formula & symmetry & case & theory & remark & E_surf [J m⁻²] \\
\hline
CuZnGaSe3 & Cm & (010) surface, 5.9 Å film & PET-MAD-S 1.6+D3(BJ) (machine-learned potential) & - & 0.60 \\
Y₃CuZn₂ & P4/mmm & (101) facet, 13.2 Å film & HSE06 & doubtful: it includes the strain energy of another functional's geometry & 1.36 \\
layered LiRhO₂ & - & (11-20) facet, 4.6 Å film & PBEsol & - & 2.16 \\
Au₃In₂Sn & P2₁/m & (010) facet, 5.8 Å film & rev-vdW-DF2 & doubtful: it includes the strain energy of another functional's geometry & 0.71 \\
MgRh3In2 & P-3m1 & (10-10) surface, 15.5 Å film & MACE-MPA-0 (machine-learned potential) & - & 1.64 \\
Ti3Ga & Pm-3m & (111) surface, 13.7 Å film & WC & doubtful: it includes the strain energy of another functional's geometry & 2.13 \\
AgCu₆ & Immm & (110) facet, 10.5 Å film & LDA & doubtful: it includes the strain energy of another functional's geometry & 1.60 \\
ordered Mg₀.₅Hg₀.₂₅Zn₀.₂₅S & I-42m & (100) facet, 14.2 Å film & HSE06 & - & 0.93 \\
Tl₅BiSe₄ & C2/m & (110) facet, 8.3 Å film & HSE06 & - & 0.17 \\
manganese gallate (MnGa₂O₄) & C2/m & (110) facet, 5.7 Å film & N12 & not the ground state; doubtful: it includes the strain energy of another functional's geometry & 0.74 \\
RhAsP & P21/c & (100) surface, 10.9 Å film & LDA & doubtful: it includes the strain energy of another functional's geometry & 1.37 \\
Ca₂ScPd₃ & P4/mmm & (101) facet, 9.6 Å film & BEEF-vdW & doubtful: it includes the strain energy of another functional's geometry & 1.18 \\
Sr2AuN & R-3m & (11-20) surface, 5.7 Å film & r2SCAN & - & 0.84 \\
Sn₃Se₄ & C2/m & (001) facet, 12.4 Å film & r2SCAN+rVV10 & - & 0.49 \\
RaCa₂As₂ & P-3m1 & (11-20) facet, 12.2 Å film & vdW-DF-cx & doubtful: it includes the strain energy of another functional's geometry & 0.79 \\
Cu₂InSeS₂ & Cc & (010) facet, 11.6 Å film & HSE06 & doubtful: it includes the strain energy of another functional's geometry & 0.48 \\